With r2SCAN+U, we obtain for NbO10V3 (P4/n) a calculated least direct gap of 1.87 eV. With HSE06, we obtain for Gd2O2Sb (Cmce) a calculated least direct gap of 1.09 eV.